crystal  symmetry  case  functional  remark  formation energy [eV]
Hf2TiSe2Te4  -  neutral Hf vacancy in a sheet, 27-atom cell, from the pure elements  LDA  doubtful: it includes the strain energy of another functional's geometry  4.95
Al1 Ga6 In1 N8  No. 156  N_{i}^{0}, 48-atom supercell, elemental reference states  HSE06  doubtful: it includes the strain energy of another functional's geometry  4.46
RbLiCl2  P4/nmm  neutral Li interstitial, 32-atom cell, from the pure elements  PBEsol  -  1.61
H4 La2 Po1  No. 166  V_{La}^{0}, 49-atom supercell, elemental reference states  N12  doubtful: it includes the strain energy of another functional's geometry  6.13
Ag6 Sn5  No. 12  V_{Ag}^{0} (12-fold site), supercell of 33 atoms, under silver-rich conditions  LDA  doubtful: it includes the strain energy of another functional's geometry  0.72
C3 Hf5 N3 Ti1  No. 156  V_{N}^{0} (site 1 of 3), 36-atom supercell, elemental reference states  PBEsol  -  2.70
Al5 Ir1 Rh4  No. 123  Al_{Ir}^{0}, 40-atom supercell, elemental reference states  MACE-MPA-0 (machine-learned potential)  -  2.33
Al2 Cu4 Ti1 Zn1  No. 123  V_{Cu}^{0}, 32-atom supercell, elemental reference states  PET-OMAD-S (machine-learned potential)  -  0.85